Simulation summary

amorphous gallium-zinc oxide (2:1 Ga:Zn), O atom (bonded to 2 Ga and 1 Zn at 1.80 to 1.99 Å), defect-free, quenched sample 5 / r2SCAN with semicore states (remark: such values missed their lab check; a learned potential made the glass) / ¹⁷O QCC (C_Q): 5.29 MHz
a-InGaZnO4 cooled at a rate of 3 × 10¹² K/s, O atom (bonded to 4 In; 3.69 Å from the defect) at an O vacancy (charge +2; the missing O was bonded to 2 In and 1 Ga; nearest metals In at 2.0 Å, Ga at 2.1 Å, Ga at 2.5 Å, In at 2.7 Å and Ga at 3.3 Å) / HSE06 on r2SCAN geometries (remark: such values missed their lab check; a learned potential made the glass) / ¹⁷O QCC (C_Q): -1.36 MHz
amorphous 2:3:1 indium-gallium-zinc oxide, O atom (bonded to 1 In, 1 Ga and 1 Zn; 3.49 Å from the defect) at interstitial H (charge -1; as H on metal; nearest metals Ga at 1.6 Å, Ga at 2.3 Å, Ga at 2.5 Å, Ga at 2.7 Å and Ga at 3.0 Å) / HSE06 on r2SCAN geometries (remark: such values missed their lab check; a learned potential made the glass; usually not the lowest form at this charge) / ¹⁷O QCC (C_Q): 5.02 MHz
amorphous 1:4:1 indium-gallium-zinc oxide, O atom (bonded to 3 Ga at 1.86 to 2.05 Å), defect-free, quenched sample 8 / LAK on r2SCAN geometries (remark: such values missed their lab check; a learned potential made the glass) / ¹⁷O QCC (C_Q): 4.85 MHz
amorphous indium-gallium oxide (1:2 In:Ga), O atom (bonded to 1 In and 2 Ga at 1.86 to 2.19 Å), defect-free, quenched sample 5 / LAK on r2SCAN geometries (remark: such values missed their lab check; a learned potential made the glass) / ¹⁷O QCC (C_Q): 5.76 MHz
amorphous In-Ga-Zn oxide (In:Ga:Zn = 1:2:1), O atom (neighbours Ga at 1.85 Å (which has 4 O), Zn at 1.92 Å (4 O), In at 2.06 Å (4 O); 3.04 Å from the defect) at an O vacancy holding one H (charge +1; as H on metal; the missing O was bonded to 1 In, 1 Ga and 1 Zn; nearest metals Zn at 2.0 Å, Ga at 2.0 Å, In at 2.9 Å, Ga at 3.1 Å and Ga at 3.2 Å) / r2SCAN (remark: such values missed their lab check; a learned potential made the glass) / ¹⁷O QCC (C_Q): 5.87 MHz / asymmetry ηQ of the quadrupole coupling tensor: 0.61
amorphous In-Zn oxide (In:Zn = 1:2), O atom (bonded to 4 In; 2.67 Å from the defect) at an O vacancy (charge +2; the missing O was bonded to 2 In and 2 Zn; nearest metals Zn at 2.1 Å, Zn at 2.3 Å, In at 2.4 Å, In at 2.4 Å and Zn at 2.8 Å) / LAK on r2SCAN geometries (remark: such values missed their lab check; a learned potential made the glass; includes a lasting rearrangement of the glass) / ¹⁷O QCC (C_Q): 1.50 MHz
a-In2O3, O atom (bonded to 4 In; 3.15 Å from the defect) at interstitial H (charge -1; as H on metal; nearest metals In at 1.7 Å, In at 3.1 Å, In at 3.1 Å, In at 3.2 Å and In at 3.5 Å) / r2SCAN (remark: such values missed their lab check; a learned potential made the glass; usually not the lowest form at this charge; includes a lasting rearrangement of the glass) / ¹⁷O QCC (C_Q): -1.60 MHz / asymmetry ηQ of the quadrupole coupling tensor: 0.61
amorphous indium-zinc oxide (1:5 In:Zn), O atom (bonded to 1 In and 3 Zn; 3.00 Å from the defect) at interstitial H (charge -1; as H on metal; nearest metals In at 1.8 Å, Zn at 1.8 Å, Zn at 2.8 Å, Zn at 2.9 Å and Zn at 3.0 Å) / LAK on r2SCAN geometries (remark: such values missed their lab check; a learned potential made the glass; usually not the lowest form at this charge) / ¹⁷O QCC (C_Q): 2.01 MHz
amorphous 3:1:2 indium-gallium-zinc oxide, O atom (bonded to 2 In and 2 Zn; 3.62 Å from the defect) at an O vacancy (charge +2; the missing O was bonded to 3 In; nearest metals In at 2.5 Å, In at 2.6 Å, In at 3.0 Å, Zn at 3.2 Å and Zn at 3.4 Å) / HSE06 on r2SCAN geometries (remark: such values missed their lab check; a learned potential made the glass) / ¹⁷O QCC (C_Q): -2.45 MHz
amorphous indium-gallium oxide (2:1 In:Ga), O atom (bonded to 3 In at 2.07 to 2.20 Å), defect-free, quenched sample 4 / LAK on r2SCAN geometries (remark: such values missed their lab check; a learned potential made the glass) / ¹⁷O QCC (C_Q): 2.39 MHz
amorphous In-Zn oxide (In:Zn = 2:1), O atom (bonded to 4 In; 2.95 Å from the defect) at an O vacancy (charge 0; the missing O was bonded to 3 In and 1 Zn; nearest metals In at 1.2 Å, In at 2.2 Å, In at 2.4 Å, Zn at 2.6 Å and In at 3.6 Å) / HSE06 on r2SCAN geometries (remark: such values missed their lab check; a learned potential made the glass; it may ionize in a larger cell) / ¹⁷O QCC (C_Q): 1.35 MHz
amorphous 1:3:6 indium-gallium-zinc oxide, O atom (bonded to 1 In and 3 Zn; 3.49 Å from the defect) at an O vacancy (charge +2; the missing O was bonded to 4 Zn; nearest metals Zn at 2.1 Å, Zn at 2.6 Å, Zn at 2.8 Å, Zn at 2.9 Å and Ga at 3.5 Å) / r2SCAN (remark: such values missed their lab check; a learned potential made the glass) / ¹⁷O QCC (C_Q): -1.99 MHz / asymmetry ηQ of the quadrupole coupling tensor: 0.75
amorphous indium-gallium oxide (3:1 In:Ga), O atom (bonded to 3 In; 3.26 Å from the defect) at interstitial H (charge -1; as a hydroxyl; nearest metals Ga at 2.4 Å, In at 2.6 Å, In at 2.7 Å, In at 2.8 Å and In at 2.9 Å) / HSE06 on r2SCAN geometries (remark: such values missed their lab check; a learned potential made the glass; metals trap two of the electrons, and in HSE06 such forms are almost never as stable as charge +1; includes a lasting rearrangement of the glass; the sign means little, as η is near 1) / ¹⁷O QCC (C_Q): 5.10 MHz
amorphous gallium-zinc oxide (1:1 Ga:Zn), O atom (bonded to 2 Ga and 1 Zn; 3.86 Å from the defect) at interstitial H (charge -1; as H on metal; nearest metals Zn at 1.7 Å, Zn at 1.8 Å, Zn at 2.3 Å, Zn at 2.4 Å and Zn at 2.7 Å) / LAK on r2SCAN geometries (remark: such values missed their lab check; a learned potential made the glass; usually not the lowest form at this charge; includes a lasting rearrangement of the glass) / ¹⁷O QCC (C_Q): 5.30 MHz
amorphous Ga-Zn oxide (Ga:Zn = 1:5), O atom (bonded to 1 Ga and 2 Zn; 3.50 Å from the defect) at an O vacancy holding one H (charge +1; as H on metal; the missing O was bonded to 1 Ga and 3 Zn; nearest metals Ga at 1.8 Å, Zn at 2.0 Å, Zn at 2.5 Å, Zn at 2.7 Å and Ga at 3.2 Å) / HSE06 on r2SCAN geometries (remark: such values missed their lab check; a learned potential made the glass) / ¹⁷O QCC (C_Q): 4.04 MHz
amorphous indium-zinc oxide (1:3 In:Zn), O atom (bonded to 1 In and 3 Zn; 3.79 Å from the defect) at an O vacancy holding one H (charge -1; as H on metal; the missing O was bonded to 2 In and 2 Zn; nearest metals Zn at 2.1 Å, In at 2.2 Å, In at 2.3 Å, Zn at 2.8 Å and Zn at 3.0 Å) / LAK on r2SCAN geometries (remark: such values missed their lab check; a learned potential made the glass; it may ionize in a larger cell; metals trap two of the electrons, and in HSE06 such forms are almost never as stable as charge +1; the sign means little, as η is near 1) / ¹⁷O QCC (C_Q): -3.42 MHz
amorphous 1:1:2 indium-gallium-zinc oxide, O atom (bonded to 1 In and 2 Ga; 3.12 Å from the defect) at an O vacancy with one H 3.7 Å away (charge -1; as H on metal; the missing O was bonded to 2 Ga and 1 Zn; the metals nearest to the vacant site are Zn at 1.4 Å, In at 1.9 Å, Zn at 2.3 Å, Ga at 3.0 Å and Zn at 3.3 Å) / LAK on r2SCAN geometries (remark: such values missed their lab check; a learned potential made the glass; metals trap two of the electrons, and in HSE06 such forms are almost never as stable as charge +1) / ¹⁷O QCC (C_Q): 4.57 MHz
amorphous indium-zinc oxide (5:1 In:Zn), O atom (bonded to 4 In; 3.28 Å from the defect) at interstitial H (charge +1; as a hydroxyl; nearest metals In at 2.7 Å, Zn at 2.7 Å, In at 2.8 Å, In at 2.9 Å and In at 3.2 Å) / r2SCAN (remark: such values missed their lab check; a learned potential made the glass; includes a lasting rearrangement of the glass) / ¹⁷O QCC (C_Q): -2.22 MHz / asymmetry ηQ of the quadrupole coupling tensor: 0.48
amorphous In-Zn oxide (In:Zn = 1:1), O atom (bonded to 2 In and 1 Zn at 1.95 to 2.09 Å), defect-free, quenched sample 7 / LAK on r2SCAN geometries (remark: such values missed their lab check; a learned potential made the glass) / ¹⁷O QCC (C_Q): 3.89 MHz
amorphous indium-gallium oxide (1:5 In:Ga), O atom (bonded to 3 Ga; 3.80 Å from the defect) at an O vacancy with one H 2.2 Å away (charge -1; as H on metal; the missing O was bonded to 3 Ga; the metals nearest to the vacant site are Ga at 1.5 Å, Ga at 1.6 Å, Ga at 2.2 Å, In at 3.2 Å and Ga at 3.4 Å) / HSE06 on r2SCAN geometries (remark: such values missed their lab check; a learned potential made the glass; metals trap two of the electrons, and in HSE06 such forms are almost never as stable as charge +1) / ¹⁷O QCC (C_Q): -5.53 MHz
amorphous gallium-zinc oxide (1:2 Ga:Zn), O atom (neighbours Ga at 1.82 Å (which has 4 O), Zn at 1.93 Å (4 O), Zn at 2.10 Å (5 O); 2.74 Å from the defect) at interstitial H (charge -1; as H on metal; nearest metals Zn at 1.6 Å, Zn at 1.7 Å, Zn at 2.9 Å, Zn at 3.1 Å and Ga at 3.2 Å) / r2SCAN (remark: such values missed their lab check; a learned potential made the glass; usually not the lowest form at this charge) / ¹⁷O QCC (C_Q): 4.77 MHz / asymmetry ηQ of the quadrupole coupling tensor: 0.37
amorphous 2:1:3 indium-gallium-zinc oxide, O atom (bonded to 1 In, 1 Ga and 2 Zn; 3.99 Å from the defect) at interstitial H (charge +1; as a hydroxyl; nearest metals In at 2.4 Å, Zn at 2.4 Å, Zn at 2.5 Å, Zn at 2.6 Å and Zn at 2.7 Å) / HSE06 on r2SCAN geometries (remark: such values missed their lab check; a learned potential made the glass) / ¹⁷O QCC (C_Q): 2.44 MHz
amorphous 3:2:1 indium-gallium-zinc oxide, O atom (bonded to 1 In, 1 Ga and 1 Zn; 3.25 Å from the defect) at an O vacancy (charge 0; the missing O was bonded to 3 In and 1 Zn; nearest metals In at 1.9 Å, Zn at 1.9 Å, In at 2.1 Å, In at 3.2 Å and Zn at 3.5 Å) / r2SCAN (remark: such values missed their lab check; a learned potential made the glass; it may ionize in a larger cell) / ¹⁷O QCC (C_Q): 3.42 MHz / asymmetry ηQ of the quadrupole coupling tensor: 0.74
amorphous In-Ga-Zn oxide (In:Ga:Zn = 4:2:3), O atom (bonded to 4 Zn; 3.37 Å from the defect) at an O vacancy with one H 2.7 Å away (charge -1; as H on metal; the missing O was bonded to 1 In, 1 Ga and 1 Zn; the metals nearest to the vacant site are Zn at 1.8 Å, In at 1.8 Å, In at 2.8 Å, In at 2.9 Å and Ga at 3.1 Å) / HSE06 on r2SCAN geometries (remark: such values missed their lab check; a learned potential made the glass; metals trap two of the electrons, and in HSE06 such forms are almost never as stable as charge +1) / ¹⁷O QCC (C_Q): -3.15 MHz
a-Ga2O3, O atom (bonded to 3 Ga; 3.62 Å from the defect) at interstitial H (charge +1; as a hydroxyl; nearest metals Ga at 2.4 Å, Ga at 2.4 Å, Ga at 2.5 Å, Ga at 2.5 Å and Ga at 2.6 Å) / HSE06 on r2SCAN geometries (remark: such values missed their lab check; a learned potential made the glass) / ¹⁷O QCC (C_Q): 5.70 MHz
amorphous 1:3:2 indium-gallium-zinc oxide, O atom (bonded to 1 In, 2 Ga and 1 Zn; 2.70 Å from the defect) at an O vacancy holding two H (charge 0; as two H on metals; the missing O was bonded to 1 Ga and 3 Zn; nearest metals Zn at 1.7 Å, Zn at 2.0 Å, Ga at 2.3 Å, Zn at 2.9 Å and Ga at 3.2 Å) / HSE06 on r2SCAN geometries (remark: such values missed their lab check; a learned potential made the glass) / ¹⁷O QCC (C_Q): 2.76 MHz
amorphous 1:1:4 indium-gallium-zinc oxide, O atom (bonded to 2 Ga and 1 Zn; 2.69 Å from the defect) at an O vacancy (charge 0; the missing O was bonded to 2 Ga and 2 Zn; nearest metals Ga at 1.5 Å, Ga at 1.6 Å, Zn at 2.5 Å, Zn at 2.8 Å and Zn at 3.3 Å) / HSE06 on r2SCAN geometries (remark: such values missed their lab check; a learned potential made the glass; includes a lasting rearrangement of the glass) / ¹⁷O QCC (C_Q): 6.02 MHz
amorphous 3:1:1 indium-gallium-zinc oxide, O atom (bonded to 1 In and 3 Zn; to 1 In and 2 Zn without the defect; 3.20 Å from the defect) at an O vacancy holding one H (charge -1; as H on metal; the missing O was bonded to 2 In and 2 Zn; nearest metals Zn at 1.7 Å, In at 2.2 Å, Zn at 2.3 Å, In at 2.6 Å and Zn at 3.7 Å) / r2SCAN (remark: such values missed their lab check; a learned potential made the glass; it may ionize in a larger cell; metals trap two of the electrons, and in HSE06 such forms are almost never as stable as charge +1) / ¹⁷O QCC (C_Q): -2.49 MHz / asymmetry ηQ of the quadrupole coupling tensor: 0.57
amorphous In-Ga oxide (In:Ga = 1:1), O atom (bonded to 1 In and 2 Ga; 3.26 Å from the defect) at an O vacancy (charge +2; the missing O was bonded to 1 In and 2 Ga; nearest metals In at 2.4 Å, Ga at 2.9 Å, In at 3.3 Å, Ga at 3.4 Å and Ga at 3.5 Å) / HSE06 on r2SCAN geometries (remark: such values missed their lab check; a learned potential made the glass; includes a lasting rearrangement of the glass) / ¹⁷O QCC (C_Q): 4.85 MHz
amorphous gallium-zinc oxide (5:1 Ga:Zn), O atom (bonded to 2 Ga and 1 Zn; 3.25 Å from the defect) at an O vacancy (charge +2; the missing O was bonded to 3 Ga; nearest metals Ga at 2.2 Å, Ga at 2.3 Å, Ga at 2.4 Å, Ga at 2.9 Å and Ga at 3.3 Å) / LAK on r2SCAN geometries (remark: such values missed their lab check; a learned potential made the glass) / ¹⁷O QCC (C_Q): 5.07 MHz
amorphous 5:1:6 indium-gallium-zinc oxide, O atom (neighbours Zn at 1.95 Å (which has 4 O), Zn at 1.97 Å (4 O), Zn at 1.97 Å (4 O), Zn at 2.13 Å (4 O); 2.77 Å from the defect) at interstitial H (charge -1; as H on metal; nearest metals Zn at 1.7 Å, Zn at 1.8 Å, Zn at 2.9 Å, Zn at 2.9 Å and In at 3.1 Å) / r2SCAN (remark: such values missed their lab check; a learned potential made the glass; usually not the lowest form at this charge; the sign means little, as η is near 1) / ¹⁷O QCC (C_Q): -2.67 MHz / asymmetry ηQ of the quadrupole coupling tensor: 0.91